DFT results

When a 2D slab of ordered Al0.5Ga0.5Te is calculated with DFT-PBEsol, the mixing energy relative to isostructural AlTe and GaTe sheets is -13.00 meV per atom.